Simulation summary

r2SCAN+rVV10//rev-vdW-DF2 gives the reaction Hf(NH)I2* → Hf(NH)I* + I* on Hf/N-terminated HfN(100) (remark: the same calculation in rev-vdW-DF2 missed its lab check; the program warned about an electronic state) a transition-state energy relative to the adsorbed reactant of 0.34 eV.
DD-RSH-CAM predicts that niobium on the hafnium site (NbHf) in ferroelectric orthorhombic hafnia (remark: less sure for a partly filled d or f shell; this method missed its lab check) has a (1+/0) defect level above the top of the valence band of 4.41 eV, a (1+/0) defect level below the bottom of the conduction band of 2.70 eV, a (0/1-) defect level above the top of the valence band of 5.02 eV, a (0/1-) defect level below the bottom of the conduction band of 2.08 eV, a (1-/3-) defect level above the top of the valence band of 6.28 eV and a (1-/3-) defect level below the bottom of the conduction band of 0.82 eV.
rev-vdW-DF2 gives substitutional Zn on one Si site 3.2 Å below the Si-terminated Mo$_{3}$Si(110) surface a Zn z-coordinate relative to the top atoms of the clean slab (positive towards vacuum) of -3.23 Å, a Zn off-centering distance of 0.01 Å, a minimum Zn–Mo interatomic distance of 2.66 Å, a Zn Bader charge of -0.22 e and a maximum host-atom displacement Δr$_{max}$ of 0.03 Å.
transition-state theory on HSE06-D3(BJ)//r2SCAN+rVV10 predicts that the reaction Cl* + H* → HCl(g) (recombinative desorption) at the two atoms of one dimer (Si-Cl and Si-H) on otherwise adsorbate-free Si$_{0.25}$Ge$_{0.75}$(001) 2×1 surface, epitaxially strained to Si (−3.0%) (2.36 nm² cell) (remark: r2SCAN+rVV10 missed its lab check on barriers; one random arrangement of the alloy; the products lie above the transition state; the saddle may be that of another motion) has a log₁₀ of the first-order rate constant for barrier crossing at 300 °C, in s⁻¹ of -6.6, a log₁₀ of the first-order rate constant for barrier crossing at 400 °C, in s⁻¹ of -3.4 and a log₁₀ of the first-order rate constant for barrier crossing at 500 °C, in s⁻¹ of -1.1.
DFT-HSE06 gives HfV$_{2}$H$_{4}$ [I4$_{1}$/a] (r2SCAN structure) a ballistic conductance per unit area across the (001) plane of 0.410 ×10¹⁵ S/m², a ballistic conductance per unit area across the (100) plane of 0.530 ×10¹⁵ S/m², a ballistic conductance per unit area across the (110) plane of 0.523 ×10¹⁵ S/m², a ballistic conductance per unit area across the (101) plane of 0.516 ×10¹⁵ S/m² and a ballistic conductance per unit area across the (111) plane of 0.523 ×10¹⁵ S/m².
LAK gives N on O's site in a stack of orthorhombic Hf0.5Zr0.5O2 between TiN(111) electrodes (8.8 Å from the electrode's outer plane at interface 2, in the orthorhombic Hf0.5Zr0.5O2, at a site bonded to 2 Hf + 1 Zr, 6.3×10¹³ per cm²) (remark: one site in one model) a defect-to-electrode electron transfer (Bader charge analysis) of -0.02 and a nitrogen Bader charge of -1.75 e.
DFT-HSE06 predicts that Y on Te's site in free-standing monolayer 2H-MoTe2 (remark: such sites, shapes and spins missed their lab check) has a M$_{tot}$ (spin only, q = -1) of 0.0 μ_B, a minimum Y–Mo distance for defect charge -1 of 2.92 Å and an atomic charge of Y by Bader partitioning, total charge -1 of 1.48 e.
HSE06 on r2SCAN geometries gives an O atom (bonded to 1 In and 3 Zn at 1.89 to 2.47 Å) in amorphous InGaZnO4 (cooled at 3 K/ps) (defect-free, quenched sample 3) (remark: such values missed their lab check; a learned potential made the glass) a ¹⁷O C_Q of 2.65 MHz.
PBEsol ΔSCF on r2SCAN geometries predicts that an N atom (bonded to 6 Ti at 2.11 to 2.13 Å; 4.2 Å into the electrode from the electrode's outer plane) in a stack of amorphous ZrO$_{2}$ layer between (001)-oriented TiN electrodes (remark: atoms' shifts narrowly missed their lab check; one small model of the interface; the stack has a lower, rebuilt form) has a Fermi-level-referenced N 1s binding energy (calibrated with one measured line) of 397.41 eV, a ΔBE (N 1s, vs. electrode-interior mean) of 0.02 eV, a N 1s core-level shift in the initial-state approximation, referenced to the mean line inside the electrode of 0.02 eV and a final-state relaxation contribution to the N 1s binding-energy shift with respect to the average line inside the electrode of 0.00 eV.
DFT-r2SCAN gives an O atom (bonded to 3 Ga; 2.96 Å from the defect) at an O vacancy (charge 0; the missing O was bonded to 3 Ga; nearest metals Ga at 1.4 Å, Ga at 1.6 Å, Ga at 2.1 Å, Ga at 2.8 Å and Ga at 3.4 Å) in amorphous indium gallium zinc oxide with an atomic ratio of In:Ga:Zn = 1:4:1 (remark: such values missed their lab check; a learned potential made the glass) a ¹⁷O C_Q of 4.98 MHz and a quadrupolar asymmetry of 0.54.
B3LYP-D4/C-PCM predicts that the fifth transition state in the aqueous cleavage of the Si-O bond of Si(OH)3-OB(OH)3⁻ (a cluster model of borosilicate glass) by HF with H3O⁺ (3 further explicit waters, etchant at 1 mol/L, its parts already together, associative path; at this point: Si-O breaks) has a length of the Si–O bond to the leaving group of 2.234 Å and a modulus of the imaginary frequency ω$_{i}$ of 138 cm^-1.
r2SCAN+rVV10 predicts that the band of the rock of CH3 bonded to N (the 3rd highest in wavenumber of 3 such; 4 modes per cell) at the reacting site after the step Si-H* + HfCp(NMe2)3 → Si-Hf(C5H5)(NMe2)2* + HNMe2 on 2×1-reconstructed (100) face of silicon with one hydrogen atom chemisorbed on every dimer atom (1.2 nm² cell) (remark: the product may have lower forms) has an intensity-weighted ⟨ν̃_harm⟩ of 1076 cm^-1 and a ν̃_harm with H replaced by ²H of 828 cm^-1.
transition-state theory on optB88-vdW//r2SCAN+rVV10 predicts that the reaction Si2H6 → SiH2(SiH3)* + H* (opening one of the surface's Si-O bonds) on dehydrated amorphous SiO$_{2}$ with 1.4 free OH groups per nm² and strained, exposed Si atoms (1.45 nm² cell, gas at 10 Pa) (remark: r2SCAN+rVV10 missed its lab check on sticking probabilities; a lower, reacted state exists; one patch of a glass that a learned potential made; the slab has a lower form) has an Arrhenius activation energy E$_{a}$ with the adsorbed state as initial state, T = 250 °C of 0.47 eV, a log10 of the rate constant from the adsorbed state in s⁻¹ at 250 °C of 6.2, a log10 of the rate constant of the reverse reaction in s⁻¹ at 250 °C of -2.3 and a log₁₀ of the forward reaction rate per surface site (s⁻¹) at 250 °C, back reaction ignored of 0.5.
DFT (LDA) predicts that polar orthorhombic HfO$_{2}$ (space group Pca2_1) with 3.12% of the cations replaced by Al and 1.56% of the anions replaced by F (stress-free, one quasi-random Hf31AlO63F cell, uniform polarization reversal through the tetragonal structure) (remark: not checked against measurements; the tetragonal structure is distorted) has a barrier height for polarization switching of 74.0 meV per formula unit, an end-point energy difference of the switching path (final minus initial) at fixed dopant arrangement of 7.1 meV per formula unit and a ½ΔP on switching, c-axis component of 54.7 μC/cm².
rev-vdW-DF2 gives PF on Si-terminated CoSi$_{2}$(111) a net Bader charge of the adsorbate of -0.49 e, a ΔΦ (after minus before adsorption) at one adsorbate per 1.12 nm² of 0.10 eV and a maximum harmonic vibrational wavenumber of the adsorbate of 715 cm^-1.
ωB97M-V//ωB97X-D3(BJ) predicts that the gas-phase dissociative ionization e⁻ + HfCl(NMe2) → HfCl⁺ + NMe2 + 2 e⁻ (remark: not checked against measurements; the spin-orbit correction may lower a closed shell slightly too much; spin-contaminated) has a thermodynamic threshold energy at 0 K of 11.02 eV.
HSE06 on r2SCAN+rVV10 geometries gives the antipolar Pbca phase of ZrO$_{2}$ with 3.12% of the cations replaced by Al, another 3.12% by Ga and 1.56% of the O atoms removed for charge compensation (stress-free, one quasi-random Zr30AlGaO63 cell) (remark: not checked against measurements) a calculated energy band gap (counting any defect levels) of 5.23 eV.
LC-ωPBE-D3(BJ)/SMD//B3LYP-D4 with no outer waters predicts that the reaction [Au(H$_{2}$O)$_{4}$]³⁺ + C$_{5}$H$_{7}$O$_{2}$⁻ ⇌ [Au(C$_{5}$H$_{7}$O$_{2}$)(H$_{2}$O)$_{3}$]²⁺ + H$_{2}$O in aqueous solution (ligand, in any protonation state: acetylacetonate) (remark: the same calculation in ωB97M-V/SMD missed its lab check; the method's mean absolute error on like measurements is 8.8 log units; a structure keeps a stray imaginary mode) has a log10 of the complex formation constant at 25 °C of 49.0.
RPBE//rev-vdW-DF2 predicts that the reaction Si2H6* → SiH3SiH2* + H* on Ni/Si-terminated NiSi(111) precovered with 1.9 acac per nm² (1.54 nm² cell, acac: acetylacetonate) (remark: getting through the layer probably has a higher barrier; no saddle, as the path falls straight to the products; the reactant is unbound in this method, so this means little) has a forward barrier on the proposed reaction coordinate, measured from the adsorbed reactant of 0.42 eV.
rev-vdW-DF2 on r2SCAN+rVV10 geometries predicts that one N2 molecule in amorphous SiCN:H with a hydrogen content of 21 at.% (simulation cell Si$_{46}$N$_{32}$C$_{26}$H$_{28}$) (at one cell's bottleneck, centred 1.21 Å from the nearest atom of the undisturbed glass, closest contact N to H 1.93 Å) (remark: not checked against measurements; the glass is a bond-switching model; for the intact gas, which may also react with the glass; the gas only turns or shifts at the saddle; the gas is partly an ion, which semilocal DFT favours) has a permeation activation energy E$_{P}$ (maximum along the most favorable pathway through the glass, measured from the free gas) of 4.29 eV and a diffusion barrier (highest point on the lowest-barrier path through the glass, relative to the lowest-energy site) of 4.67 eV.
r2SCAN+rVV10 on r2SCAN geometries gives an interstitial Sr atom in organosilicate glass (SiCOH) with a single methyl group per Si (Fermi level at mid-gap) (remark: not checked against measurements; the glass is a bond-switching model) a minimum-energy charge state q of 2 e.
DFT-r2SCAN gives an O atom (bonded to 3 In and 1 Ga; 2.79 Å from the defect) at interstitial H (charge -1; as H on metal; nearest metals In at 1.8 Å, In at 2.2 Å, In at 2.5 Å, In at 3.0 Å and In at 3.1 Å) in amorphous InGaO_x (In/Ga = 3/1) (remark: not checked against measurements; a learned potential made the glass; usually not the lowest form at this charge; without the cell's charged background, about 0.2 eV higher per unit of positive charge; with the core hole its sign may differ) an O 1s binding energy shift without final-state effects, relative to the O average in the defect-free film of 0.01 eV and an initial-state ΔBE(O 1s) vs. the same atom without the defect of -0.14 eV.
rev-vdW-DF2 predicts that Al(dmap)(CH3)2 adsorbed on Cu(111) (dmap: 1-dimethylamino-2-propoxide) (remark: this method missed its lab check on binding energies) has an adsorption Gibbs free energy ΔG$_{ads}$(T, p) at T = 200 °C and p = 10 Pa, harmonic approximation of 0.42 eV, an adsorption Gibbs free energy ΔG$_{ads}$(T, p) at T = 300 °C and p = 10 Pa, harmonic approximation of 0.70 eV and an adsorption Gibbs free energy ΔG$_{ads}$(T, p) at T = 400 °C and p = 10 Pa, harmonic approximation of 0.98 eV.
RPBE predicts that C impurity at the coincidence-matched Ru(0001)/Ta(110) (bcc) heterointerface (one solute atom per 0.76 nm², matched at 6:5 surface cells, rotated by 19.5°, Ta strained by 0.2% and -1.8%) (remark: the same calculation in r2SCAN missed its lab check; an idealized interface, with no sites tried inside the Ta; the conductor would break within itself first) has a change in Griffith work of interfacial separation per solute atom (Rice-Wang, negative if embrittling), solute on the ruthenium fracture surface of 0.09 eV.